Simulation summary

[r2SCAN] AlRu5Ta2Ti2 [Amm2], +1% uniaxial strain along [001]: distance from Ru to its farthest first-shell neighbor = 3.126 angstrom, avg. transverse strain εT = -0.292 %
[PBEsol+D3(BJ)] BaZrTe6 [Amm2], -1.5% biaxial strain in the (001) plane: density of states N(E) averaged over approximately EF ± 0.2 eV = 0.353 states/eV per atom
[r2SCAN] HfSSe, two-dimensional (2D) nanosheet: VBM depth below vacuum = 6.15 eV
[PBEsol] Ta3WN4 [Imm2], -2% biaxial strain in the (010) plane: density of states N(E) averaged over approximately EF ± 0.2 eV = 0.283 states/eV per atom, energy difference ΔE with respect to the unstrained lattice = 21.66 meV/atom, average in-plane stress (tensile positive) = -16.98 GPa
[PET-OMAD-S (machine-learned potential)] Cu2CdGeTe4 [I-4], -0.75% biaxial strain in the (110) plane: energy difference ΔE with respect to the unstrained lattice = 0.764 meV/atom, average in-plane stress (tensile positive) = -0.613 GPa
[HSE06] AlYLa2O6 [R-3]: calculated bandgap energy = 6.15 eV
[PBE] NbAuCGe [R3m]: volume = 17.9 A^3/atom
[PBEsol] AlIn3Zn2O8 [R-3m]: formation energy = -1.82 eV atom⁻¹
[rigid-ion Morse (force field)] GeSi2O6 [C2], +2.4% biaxial strain in the (001) plane: volume = 14.4 A^3/atom
[mBJ] Zn2SSe [P3m1], +1% biaxial strain in the (0001) plane: conduction-band effective mass = 0.24 m0
[r2SCAN] CrCo4SiO8 [C2]: largest atomic spin magnetic moment = 2.680 Bohr magnetons
[SevenNet-0 (machine-learned potential)] TaNbCo6 [P-6m2], +2.4% uniaxial strain along [1-100]: volume = 12.1 A^3/atom
[PBE] Zn2As2O7 [C2/m], +2.4% biaxial strain in the (010) plane: conduction-band effective mass = 0.26 m0
[r2SCAN] Al2ScB2N5 [R3m] (remark: doubtful): conduction-band effective mass = 5.63 m0
[PBE] GeC [Cm]: formation energy = 0.71 eV atom⁻¹
[GW (G0W0@PBE)] Na3Cl2Br [P-6m2], -3% biaxial strain in the (0001) plane: calculated bandgap energy = 6.37 eV